Calculated properties

According to r²SCAN + one-dimensional multiphonon theory with HSE06 coupling, substitutional tantalum on the hafnium site (Ta(Hf)) in baddeleyite-type HfO₂ (net spin 0 μB at charge +1 and 1 μB at charge 0) (remark: from an extrapolated curve; near or past the s-wave limit, so it only shows fast capture; such values missed their lab check badly, and real capture can be far faster) has an electron capture cross section by direct multiphonon emission at room temperature for the defect in charge state +1 of 2.5e-13 cm².
At the HISS + one-dimensional multiphonon theory with HSE06 coupling level, the vacancy–chlorine complex (V(C)–Cl(C)) in 4H-SiC (on the quasi-cubic site of C and the quasi-cubic site of C, net spin 0 μB at charge +3 and 1 μB at charge +2, in a metastable form at charge +3) (remark: from an extrapolated curve; other routes probably dominate; such values missed their lab check badly, and real capture can be far faster) shows an electron capture cross section by direct multiphonon emission at room temperature for the defect in charge state +3 of 4.2e-23 cm².
At the HSE06 + one-dimensional multiphonon theory level, the vacancy–germanium complex (V(N)–Ge(Si)) in beta-Si₃N₄ in P6₃/m (on the N site with 3 Si neighbours at a mean 1.73 Å, net spin 0 μB at charge +1 and 1 μB at charge 0, in a metastable form at charge +1) (remark: such values missed their lab check badly, and real capture can be far faster) shows a direct multiphonon-emission cross section for valence-band hole capture at room temperature, q = 0 of 1.4e-20 cm², a direct multiphonon-emission cross section for valence-band hole capture at 150 K, q = 0 of 6.2e-21 cm², a direct multiphonon-emission cross section for valence-band hole capture at 450 K, q = 0 of 4.6e-20 cm², a direct multiphonon hole capture coefficient at room temperature for the defect in charge state 0 of 1.7e-13 cm³/s and an Ea(σp) near 300 K, q = 0 before capture of 0.06 eV.
According to DD-r²SCAN + one-dimensional multiphonon theory with HSE06 coupling, N on O's site in InGaZnO4 in P2/m (with its cations ordered, on the O site with 2 Ga + 2 Zn neighbours at a mean 1.99 Å, net spin 2 μB at charge +1 and 1 μB at charge 0, in a metastable form at charge 0) (remark: one charge is never the lowest (negative U); other routes probably dominate; depends on where the coupling is taken; such values missed their lab check badly, and real capture can be far faster) has an electron capture cross section by direct multiphonon emission at room temperature for the defect in charge state +1 of 3.7e-24 cm².
According to DD-r²SCAN + one-dimensional multiphonon theory with HSE06 coupling, substitutional antimony on the gallium site (Sb(Ga)) in alpha-GaN (net spin 1 μB at charge +1 and 0 μB at charge 0) (remark: one vibration describes it poorly; near or past the s-wave limit, so it only shows fast capture; such values missed their lab check badly, and real capture can be far faster) has an electron capture cross section by direct multiphonon emission at room temperature for the defect in charge state +1 of 5.9e-12 cm².
At the r²SCAN + one-dimensional multiphonon theory with HSE06 coupling level, the selenium–selenium complex (Se(Si)–Se(Si)) in c-Si (net spin 1 μB at charge +1 and 0 μB at charge 0) (remark: depends on the cell's size; from an extrapolated curve; other routes probably dominate; such values missed their lab check badly, and real capture can be far faster) shows an electron capture cross section by direct multiphonon emission at room temperature for the defect in charge state +1 of 1.7e-15 cm².